{"compound": "Ni4N", "space_group": "P-43m", "system": "-1% biaxial strain in the (001) plane", "method": "LAK", "electronic DOS in a window of about ±0.2 eV centered on the Fermi energy [states/eV per atom]": 0.830}
{"compound": "Cd2SSe", "space_group": "R-3m", "method": "PBE+SOC", "remark": "doubtful", "electronic DOS in a window of about ±0.2 eV centered on the Fermi energy [states/eV per atom]": 0.112}
{"compound": "CdSnO2", "space_group": "No. 160", "method": "PBE", "volume [A^3/atom]": 17.2}
{"compound": "neighborite (NaMgF3)", "method": "PBEsol", "remark": "without LO-TO splitting", "maximum zone-center phonon frequency (no LO-TO splitting) [cm^-1]": 492}
{"compound": "InGa3AlSb5", "space_group": "No. 160", "system": "under biaxial strain of -2% in the (0001) plane", "method": "PET-OMAD-S+D3(BJ) (machine-learned potential)", "volume [A^3/atom]": 28.0}
{"compound": "TaW4", "space_group": "C2/m", "method": "PBE", "remark": "doubtful: it includes the strain energy of another functional's geometry", "ΔH_f [eV/atom]": -0.05}
{"compound": "NbV2MoSe6", "space_group": "No. 146", "method": "PBEsol", "ΔH_f [eV/atom]": -0.62}
{"compound": "ZrSnS4", "system": "freestanding sheet", "method": "r2SCAN", "theoretical E_g (direct) [eV]": 1.227}
{"compound": "HfZrGe2O8", "space_group": "C222", "method": "SevenNet-0 (machine-learned potential)", "G_VRH [GPa]": 51.00, "Hill-averaged Young's modulus [GPa]": 138.8, "Voigt-Reuss-Hill Poisson ratio ν_VRH": 0.361, "longitudinal wave speed c_L in a polycrystal [km s⁻¹]": 6.327, "transverse wave speed c_T in a polycrystalline solid [km s⁻¹]": 2.952, "Debye temperature from elastic constants [K]": 422.6}
{"compound": "NaAlTe2", "space_group": "No. 140", "system": "under biaxial strain of -0.5% in the (001) plane", "method": "PBEsol", "relative change in the (001) interplanar spacing [%]": 0.145}
{"compound": "KO3Br", "space_group": "No. 160", "system": "under biaxial strain of -2% in the (0001) plane", "method": "PBEsol+D3", "remark": "doubtful: it relaxed to a cell whose proportions differ from the given one's by over 8%", "reciprocal of the direction-averaged inverse hole effective mass [m_e]": 0.874, "E_strained − E_unstrained [meV per atom]": 2.600, "average in-plane stress (tensile positive) [GPa]": -1.372}
{"compound": "Sc2TaNbRu4Si4", "space_group": "No. 6", "method": "PBE", "d_min(Ta–first shell) [Å]": 2.745, "maximum first-shell bond length around tantalum [Å]": 3.535}